First-principles data

Within PBE, SrSn (space group Cmcm) is found to have a theoretical density of 4.85 g/cm^3, an energy above the lowest-energy combination of other phases of -72 meV/atom, a cohesive energy of 3.07 eV per atom and a D(E$_F$) of 0.47 per eV per atom. Measurements on it find a density of 5.02 g/cm³ (CrB type, X-ray diffraction).